Simulation summary

crystal; symmetry; system; functional; remark; result
gas-phase protonolysis TS for MoF₅ + (CH₃)₃CNH₂ → Mo((CH₃)₃CNH)F₄ + HF; -; on the doublet potential energy surface; ωB97X-D3(BJ); -; "abs(ν_imag) 201 cm-1; total Hirshfeld charge of the reactant 1 fragment -0.14 e; spin density summed over the first reactant's atoms 0.98"
hafnon (HfSiO₄); -; Ti atom occupying a Hf lattice site (Ti_Hf), charge +1, spin 1/2, about C1 symmetry, nucleus: Si with 4 O at 1.61 to 1.67 Å, 1.67 Å from the atom with the most spin; PBEsol on HSE06 geometries; the isotropic part lacks core polarization; "isotropic hyperfine constant a(²⁹Si) 16.9 MHz; anisotropic HF interaction constant b for ²⁹Si (defined by A∥ = a + 2b) -0.56 MHz"
HCO adsorbed on Ru(0001) precovered with 2.9 PF3 per nm²; -; 1.02 nm² cell; rev-vdW-DF2; this method missed its lab check on clean surfaces; energy of formation from CH₄(g), H₂O(g) and H₂(g) 1.14 eV
SnF₄ surface with (001) orientation; -; reaction Sn(OCH3)2* + F* + Si(CH3)3(OCH3)(g) → Sn(OCH3)3* + SiF(CH3)3(g) at a top Sn atom (originally bonded to 6 F), 1.65 nm² surface cell; r²SCAN+rVV10; not checked against measurements; reaction energy of ligand uptake -0.34 eV
H₂O on Al-terminated D0₂₃-ZrAl₃(110); -; -; rev-vdW-DF2; -; "smallest bond length between O of the adsorbate and Al of the surface 2.06 angstrom; maximum O-H bond length within the adsorbate 0.99 angstrom"
near-interfacial C_i defect in the SiO₂-on-4H-SiC(11̄00) structure; -; 6.2 Å into 4H-SiC from interface 2, configuration with 1 C + 2 Si neighbours in the +2 state and 4 Si neighbours in the -2 state; TASK; "one site in one model; its depth differs with its charge; the same calculation in HSE06 missed its lab check"; U_eff = E(q+1) + E(q−1) − 2E(q) at q = 0 0.70 eV
polar orthorhombic (Pca21) Hf₀.₅Zr₀.₅O₂ with Er on 6.25% of the cation sites and compensating vacancies on 1.56% of the O sites; -; (111)-oriented film at -2% biaxial strain, single Hf₁₅Zr₁₅Er₂O₆₃ special quasirandom structure; r²SCAN+rVV10; -; average polar distortion amplitude per anion, measured from the fluorite positions 0.279 angstrom
amorphous Ga-Zn oxide (Ga:Zn = 1:5); -; "O atom (neighbours Ga at 1.84 Å (which has 4 O), Zn at 1.87 Å (3 O), Zn at 1.94 Å (4 O); 2.41 Å from the defect) at an O vacancy (charge +2; the missing O was bonded to 1 Ga and 3 Zn; nearest metals Zn at 2.1 Å, Zn at 2.2 Å, Zn at 2.3 Å, Ga at 2.4 Å and Zn at 3.5 Å)"; r²SCAN with half a core hole; "such values missed their lab check; a learned potential made the glass; includes a lasting rearrangement of the glass"; "oxygen K-edge absorption threshold shift ΔE relative to the same atom in the absence of the defect -0.32 eV; centre-of-gravity shift of the O K-edge absorption spectrum with respect to the same atom in the defect-free cell 0.04 eV"
VN; P6̄m2; Ag solute, chemical potentials bounded by the elemental phases or spontaneous vacancy formation, competing compounds not considered; optB86b-vdW on r²SCAN geometries; "not checked against measurements; this route is in doubt"; "equilibrium Ea for interstitial diffusion from the ground-state site, V-rich 9.47 eV; equilibrium Ea for interstitial diffusion from the ground-state site, N-rich 12.20 eV"
the reaction NiCp2* → Ni(Cp)* + (Cp)* on Ni/Si-terminated NiSi(111) precovered with 2.6 H per nm²; -; 1.54 nm² cell; r²SCAN+rVV10//rev-vdW-DF2; "the same calculation in rev-vdW-DF2 missed its lab check on clean surfaces' barriers; DFT didn't follow the whole path; the clean surface's value is doubtful"; change in transition-state energy from the clean surface, with both energies relative to the gas 0.37 eV
Si–N bond cleavage by aqueous H₂PO₄⁻ in the silicon nitride cluster model Si(NH₂)(OH)₂-NH₂; -; 3 additional explicit water molecules, 1 M etchant, associative mechanism; ωB97M-V/C-PCM//B3LYP-D4; "this method missed its lab check; ωB97M-V's Si-N barriers are far below those from measured etch rates"; "overall free-energy barrier ΔG‡ (25 °C, largest climb from the reactants or any earlier minimum) 39.2 kJ mol⁻¹; log10 of the Eyring rate constant per bond (s⁻¹) at 25 °C and 1 M etchant 5.9"
SiH₂I on the Co/Si-terminated (100) surface of CoSi at an initial CH₂CHCH₂ coverage of 3.4 nm⁻²; -; surface cell area 1.17 nm²; r²SCAN+rVV10//rev-vdW-DF2; "the same calculation in rev-vdW-DF2 missed its lab check on clean surfaces; the layer rearranges into a higher form than its reference, and a lower one may exist; the slab's lower magnetic state isn't used"; "energy of formation from SiH₄(g), HI(g) and H₂(g) -2.52 eV; ΔE_ads relative to the clean surface (positive = weaker adsorption) 0.50 eV"
NH₂NH adsorbed on the (211) surface of iridium precovered with 1.6 hfac per nm²; -; 1.82 nm² cell, hfac: hexafluoroacetylacetonate; r²SCAN+rVV10//rev-vdW-DF2; the same calculation in rev-vdW-DF2 missed its lab check on clean surfaces; E_f (vs. NH₃(g), H₂(g)) -0.09 eV
amorphous In-Ga oxide (In:Ga = 2:1); -; "O atom (neighbours In at 2.03 Å (which has 6 O), In at 2.07 Å (5 O), In at 2.15 Å (6 O); 2.72 Å from the defect) at an O vacancy holding one H (charge +1; as H on metal; the missing O was bonded to 2 In and 2 Ga; nearest metals Ga at 1.8 Å, Ga at 2.6 Å, In at 2.7 Å, Ga at 3.5 Å and Ga at 3.5 Å)"; LAK ΔSCF on r²SCAN geometries; "not checked against measurements; a learned potential made the glass; includes a lasting rearrangement of the glass; without the cell's charged background, about 0.2 eV higher per unit of positive charge"; ΔBE(O 1s) relative to the O mean in the defect-free film -0.38 eV
clean (111) facet of bixbyite-structured In₂O₃; -; "surface In atom (bonded to 5 O, and to O of the adsorbate; 0.8 Å below the adsorbate-free surface's top heavy atom; one of 2 alike) beside intact adsorbed HCOOH, surface coverage 0.56 nm⁻²"; r²SCAN ΔSCF on r²SCAN+rVV10 geometries; "at best metastable, as a reacted form is lower; a bond of the surface opens"; "indium 3d5/2 core-electron binding energy shift (ΔCEBE) from the same level in the substrate -0.28 eV; initial-state contribution to the In 3d5/2 core-level shift relative to the substrate peak -0.44 eV; final-state relaxation term in BE(In 3d5/2) − BE(substrate In 3d5/2) 0.16 eV"
α-As₂Se₃; -; Sc atom occupying an As lattice site (Sc_As), Wyckoff position 4e, coordinated by 3 Se at 2.42 Å on average; DD-RSH-CAM; this charge state isn't settled; "d_min(Sc–Se), q = -2 2.63 angstrom; off-center distance of the Sc dopant, charge state -2 0.64 angstrom"
RuO₂; P4₂/mnm; helium trapped by the ruthenium vacancy, He adjacent to 6 O; r²SCAN; run without spin, though r2SCAN would give the crystal moments; "nearest He–O separation 2.14 angstrom; distance from He to the nearest ideal Ru lattice site (vacant) 0.00 angstrom"
interstitially incorporated H close to where an amorphous Al₂O₃ film meets a single layer of MoS₂; -; at a depth of 0.4 Å inside the single-layer MoS₂ measured from interface 2, with 1 O bond(s) in the +1 charge state and 1 Al bond(s) in the -1 charge state; HSE06+D3(BJ); "one site in one model; a metastable level; not converged with the cell's size; its depth differs with its charge; this method missed its lab check; includes rebonding"; "optical charge transition level from 0 to -1 with respect to the VBM of single-layer MoS₂, positive upward 2.10 eV; lattice relaxation energy following the vertical 0 → -1 transition 1.62 eV; mass-weighted displacement ΔQ between charge states 0 and -1 11.0 amu^½ Å"
α-quartz GeO₂; -; Mg atom occupying a Ge lattice site (Mg_Ge), net magnetization 1 μB (q = +1), 0 μB (q = 0); r²SCAN; "it has rearranged away from the named sites; the same atoms are lower as another defect; from an extrapolated curve; such barriers missed their lab check, and real ones can be far lower"; height of the crossing point above the initial-state minimum in the configuration coordinate diagram, hole capture at q = 0 0.00 eV
diffusion of the interstitial H in bulk Al3Sc; -; -; r²SCAN+rVV10; the same calculation in r2SCAN missed its lab check; barrier to migration 0.16 eV
bare β-Ga₂O₃ (010) surface; -; "C atom (in C2H5; bonded to 3 H and C) of reacted GaEt3 (split into C4H10Ga (on O) and C2H5 (on Ga)), surface coverage 0.73 nm⁻²"; PBEsol ΔSCF on r²SCAN+rVV10 geometries; "not checked against measurements; the surface is metastable, as it has a lower form; other products may be lower"; ΔEB(C 1s) relative to C bound to 3 H and C in the free Ga(C2H5)3 molecule 0.13 eV
pristine Mo(110); -; reacted AlH3(NMe3) (split into C3H11AlN (on Mo) and H (on Mo)), surface coverage 0.89 nm⁻²; r²SCAN on r²SCAN+rVV10 geometries; other products may be lower; adsorbate-modified work function 2.65 eV
wurtzite ZnO; P63mc; Ir on Zn's site, net spin 2 μB at charge +1 and 3 μB at charge 0; HISS + one-dimensional multiphonon theory with HSE06 coupling; "a lower electronic state was found; one vibration describes it poorly; other routes probably dominate; such values missed their lab check badly, and real capture can be far faster"; σn (direct multiphonon, 300 K, q = +1) 2.8e-22 cm²
Si-Si bond-breaking attack of HF₂⁻(aq) on the Si(SiH₃)F₂-SiH₃ cluster model of silicon; -; 4 additional explicit water molecules, 1 M etchant, associative mechanism; PBE0-D3(BJ)/SMD//B3LYP-D4; "this method missed its lab check; the change with temperature is unreliable"; log10 of the Eyring rate constant per bond (s⁻¹) at 80 °C and 1 M etchant 2.5
baddeleyite-type HfO₂; -; complex formed by a Ti atom occupying a Hf lattice site and a vacancy on the O sublattice (Ti_Hf–V_O), ground-state configuration in each charge state; DD-r²SCAN; "the supercell may bias an open shell's anisotropy; not checked against measurements"; "lowest eigenvalue of the elastic dipole tensor in charge state +1, with the Fermi level at the VBM (positive for lattice expansion) -9.7 eV; median eigenvalue of Pij for q = +1 and EF = Ev (positive = lattice expansion) -3.3 eV; elastic dipole tensor, max. principal value (q = +1, EF at VBM, > 0 for expansion) -1.1 eV"
Ru₂Al₃; I4/mmm; vacancy-mediated Sc diffusion, Al sublattice, paired with V_Al, rich limits at the elemental references or the onset of spontaneous vacancy formation, other compounds not considered; optB86b-vdW on r²SCAN geometries; "the same calculation in r2SCAN missed its lab check; an upper bound; diffusion in real samples may be far faster"; "Q with thermal equilibrium vacancies (Ru-rich limit) 2.94 eV; Q with thermal equilibrium vacancies (Al-rich limit) 4.06 eV"
gaseous Ti(CH2tBu)Cl3; -; name: trichloro(neopentyl)titanium; ωB97X-D3(BJ); -; "Hirshfeld charge q(Ti) 0.43 e; Hirshfeld charge on the neopentyl ligand 0.00 e; Hirshfeld charge per Cl atom -0.14 e"
γ-TiAl(110) slab with one H-for-Al substitution in the top atomic layer of its Al-terminated surface; -; indices of the four-atom cell, H sits at the side of the vacancy, whose formation is included; rev-vdW-DF2; this method missed its lab check on pure metals; "defect formation energy of substitutional H at Al site, referenced to gaseous ½ H₂ and elemental solid Al 0.69 eV; ΔE_seg (this site minus the equivalent site at 5.5 Å depth) -1.30 eV"
amorphous TiO2; -; reaction Ti-O + HCl → Ti-Cl + H-O of one molecule with one Ti-O bond, at one 1.92 Å bond picked for a low transition state, with the attacked Ti bonded to 5 O, and the leaving O to 3 Ti at angles of 101° and 131° to the bond; rev-vdW-DF2 on r²SCAN+rVV10 geometries; "the same calculation in r2SCAN+rVV10 missed its lab check on reaction energies; a learned potential made the glass; other bonds change too; the search is unsure in glasses with a metal; the attacked bond doesn't fully break"; energy change on reaction, starting from the free gas and the gas-free glass (negative when favoured) 0.16 eV
(Sr, Nb) co-doped monoclinic HfO₂ (P21/c) with 6.25% Sr and 12.5% Nb on the cation sites; -; σ = 0, single SQS configuration, Hf₂₆Nb₄Sr₂O₆₄; r²SCAN; -; "mean static k value at fixed strain 19.9; lowest principal low-frequency permittivity at constant strain, electronic plus ionic 15.8; intermediate principal static dielectric constant at constant strain 21.3; highest principal component of the static clamped-strain permittivity 22.7"
α-cristobalite SiO2(101) with 4.9 single silanols per nm²; -; "band of the bend of OH bonded to Si (the highest in wavenumber of 3 such; one mode per cell) at the reacting site before the step Hf-O-H* + TiCl4 → Hf-O-TiCl3* + HCl (earlier: HfCl4 binds at O-H and loses Cl as HCl, then H2O replaces the grafted group's Cl with OH, releasing HCl (three times)), 1.6 nm² cell"; GGA-PBEsol; not checked against measurements; out-of-plane IR intensity per cell 27 km/mol
indium gallium oxide (amorphous, 1 In per 5 Ga); -; O atom (bonded to 1 In and 2 Ga at 1.81 to 2.31 Å), defect-free, melt-quenched sample 6; r²SCAN with semicore states; "such values missed their lab check; a learned potential made the glass"; NQCC C_Q for ¹⁷O 4.92 MHz